First-principles data

formula, space group, case, functional, remark, result
SmN, Fm-3m, -, r2SCAN with spin–orbit coupling, "The undoped crystal's own electrons and holes change the coefficient by 10 μV/K or more up to 10¹⁹ per cm³ at 300 K, up to 10²⁰ at 600 K and up to 10²⁰ at 900 K, and the second set's often at heavier doping and lower temperature too. Those values, of which some even have their sign reversed, hang on the gap, and on giving electrons and holes the same relaxation time. r2SCAN usually makes a gap too narrow. In the DFT code and without spin-orbit coupling, HSE06 gives these bands a gap of 0.65 eV", undoped Seebeck coefficient with scattering by density of states (300 K) -293 μV/K; undoped Seebeck coefficient with scattering by density of states (600 K) -184 μV/K; undoped Seebeck coefficient with scattering by density of states (900 K) -145 μV/K
SnIn₂TeO₈, Cmmm, at 300 K, r²SCAN, -, lattice thermal conductivity (a) 26 W/(m K); lattice thermal conductivity (b) 13 W/(m K); lattice thermal conductivity (c) 26 W/(m K)
Sr₃P₄, Fdd2, positive charge carriers (holes), HSE06 with spin–orbit coupling, -, Seebeck coefficient at 900 K (doping 1e+18 per cm³) 759 μV/K; Seebeck coefficient at 900 K (doping 1e+19 per cm³) 566 μV/K; Seebeck coefficient at 900 K (doping 1e+20 per cm³) 367 μV/K; Seebeck coefficient at 900 K (doping 1e+21 per cm³) 167 μV/K
W₂CuBiO₈, P-1, -, r²SCAN, -, powder d 0.00 pm/V; largest d with pump and harmonic polarised alike 0.00 pm/V
Ti₂BaNa₂Si₄O₁₄, Ima2, -, r²SCAN, has imaginary modes, most imaginary phonon frequency -81 cm-1; highest phonon frequency 1235 cm-1; highest longitudinal phonon frequency at gamma 1235 cm-1
Ba₃IrC₃N₃, P6₃/m, positive charge carriers (holes), r2SCAN with spin–orbit coupling, "The undoped crystal's own electrons and holes change the coefficient by 10 μV/K or more up to 10¹⁸ per cm³ at 600 K and up to 10¹⁹ at 900 K, and the second set's often at heavier doping and lower temperature too. Those values, of which some even have their sign reversed, hang on the gap, and on giving electrons and holes the same relaxation time. r2SCAN usually makes a gap too narrow. HSE06 gives these bands a gap of 1.15 eV", highest power factor over relaxation time (300 K) 18 ×10¹⁰ W/(m K² s); highest power factor over relaxation time (600 K) 27 ×10¹⁰ W/(m K² s); highest power factor over relaxation time (900 K) 31 ×10¹⁰ W/(m K² s)
inverse spinel dizinc stannate, P4₁22, positive charge carriers (holes), r2SCAN with spin–orbit coupling, -, highest power factor over relaxation time (300 K) 30 ×10¹⁰ W/(m K² s); highest power factor over relaxation time (600 K) 36 ×10¹⁰ W/(m K² s); highest power factor over relaxation time (900 K) 36 ×10¹⁰ W/(m K² s)
α-V2O5, Pmmn, at 600 K, r2SCAN+rVV10, -, median speed (heat carriers along the best direction) 3.2 km/s; median lifetime (heat carriers along the best direction) 1.6 ps
La2Mn2O3Se2, I4/mmm, -, r²SCAN, -, "rms displacement at 298 K (La, c) 0.090 Å; rms displacement at 298 K (La, perpendicular to c) 0.073 Å; rms displacement at 298 K (Mn, c) 0.156 Å; rms displacement at 298 K (Mn, perpendicular to c) 0.092 Å; rms displacement at 298 K (O, c) 0.143 Å; rms displacement at 298 K (O, perpendicular to c) 0.078 Å"
Ac₃O₄I, P4/mmm, at 600 K, r²SCAN, -, median speed (heat carriers along the best direction) 1.6 km/s; median lifetime (heat carriers along the best direction) 3.0 ps
MgZrTeO6, P-31c, at 600 K, r²SCAN, -, lattice thermal conductivity within one 100 nm grain (a) 2.3 W/(m K); lattice thermal conductivity within one 100 nm grain (b) 2.3 W/(m K); lattice thermal conductivity within one 100 nm grain (c) 1.5 W/(m K)
TiZr₂Mg₃N₆, C2/m, n-type conduction, r2SCAN with spin–orbit coupling, "The undoped crystal's own electrons and holes change the coefficient by 10 μV/K or more up to 10¹⁸ per cm³ at 900 K, and the second set's often at heavier doping and lower temperature too. Those values hang on the gap, and on giving electrons and holes the same relaxation time. r2SCAN usually makes a gap too narrow. HSE06 gives these bands a gap of 1.72 eV", Seebeck coefficient at 900 K (doping 1e+18 per cm³) -627 μV/K; Seebeck coefficient at 900 K (doping 1e+19 per cm³) -463 μV/K; Seebeck coefficient at 900 K (doping 1e+20 per cm³) -270 μV/K; Seebeck coefficient at 900 K (doping 1e+21 per cm³) -102 μV/K